r2SCAN+rVV10 with HSE06 band edges run on P6_3/mmc Zn(0001)/Fm-3m Rb2Se(111) interface (remark: this method failed a lab check: a barrier's change between two metals on one substrate) finished: electron barrier height = 0.602 eV, hole barrier height = 2.03 eV
r2SCAN+rVV10 with HSE06 band edges run on Fm-3m Pt(100)/Pnma Ca2SiO4(100) interface (remark: this method failed a lab check: a barrier's change between two metals on one substrate) finished: electron barrier height = 3.25 eV, hole barrier height = 2.68 eV
r2SCAN+rVV10 with HSE06 band edges run on Fm-3m HfN(100)/I4_1/a CaWO4(001) interface (remark: this method failed a lab check: a barrier's change between two metals on one substrate) finished: electron barrier height = 0.515 eV, hole barrier height = 5.07 eV
r2SCAN+rVV10 with HSE06 band edges run on P6_3/mcm Zr5Si3(0001)/P6_3/mmc MnTe(0001) interface (remark: this method failed a lab check: a barrier's change between two metals on one substrate) finished: electron barrier height = 0.548 eV, hole barrier height = 0.517 eV
r2SCAN+rVV10 with HSE06 band edges run on P6_3/mmc Re(0001)/R-3m AgScO2(0001) interface (remark: this method failed a lab check: a barrier's change between two metals on one substrate) finished: electron barrier height = 2.92 eV, hole barrier height = 0.604 eV
r2SCAN+rVV10 with HSE06 band edges run on Fm-3m Au(110)/Ama2 Sr2GeSe4(010) interface, lattice match 2 (remark: this method failed a lab check: a barrier's change between two metals on one substrate) finished: electron barrier height = 1.31 eV, hole barrier height = 1.33 eV
r2SCAN+rVV10 with HSE06 band edges run on Fm-3m Ni(111)/P6_3mc ZnO(0001)A interface (remark: this method failed a lab check: a barrier's change between two metals on one substrate) finished: electron barrier height = 0.690 eV, hole barrier height = 1.83 eV [experiment: Ni on ZnO: Schottky barrier for electrons 0.613 eV (MBE film on sapphire, I-V)]
r2SCAN+rVV10 with HSE06 band edges run on bixbyite-type In2O3(110) covered by TiN(001) finished: electron barrier height = -0.519 eV
r2SCAN+rVV10 with HSE06 band edges run on I4/mmm NbPd3(112)/P6_3mc AlN(11-20) interface (remark: this method failed a lab check: a barrier's change between two metals on one substrate) finished: electron barrier height = 2.84 eV, hole barrier height = 2.80 eV
r2SCAN+rVV10 with HSE06 band edges run on Fm-3m ThN(100)/Pm-3m SrTiO3(100) interface (remark: this method failed a lab check: a barrier's change between two metals on one substrate) finished: electron barrier height = 0.232 eV, hole barrier height = 3.10 eV
r2SCAN+rVV10 with HSE06 band edges run on Pnma PdSi(011)/P6_3mc InN(10-10) interface (remark: this method failed a lab check: a barrier's change between two metals on one substrate) finished: electron barrier height = -0.782 eV, hole barrier height = 1.47 eV
r2SCAN+rVV10 with HSE06 band edges run on 1L-HfS2 contacted by Sb(0001) (remark: this method failed a lab check: a barrier's change between two contacts, against spectra) finished: electron barrier height = 0.237 eV, hole barrier height = 1.82 eV